First-principles data

Crystal	Case	Theory	Remark	IR intensity per cell with the field normal to the surface [km/mol]
α-cristobalite SiO2(101) surface with 4.9 single silanol groups per nm²	band of the Si-O stretch of OH bonded to Si (mixed with the bend of OH bonded to Si; motion of the slab's own bonds; the lower in wavenumber of 2 such; one mode per cell) at the reacting site before the step Zr-O-H* + Hf(NMe2)4 → Zr-O-Hf(NMe2)3* + HNMe2 (earlier: ZrCl4 binds at O-H and loses Cl as HCl, then H2O replaces the grafted group's Cl with OH, releasing HCl (three times)), supercell cross-section 1.6 nm²	rev-vdW-DF2	not checked against measurements	49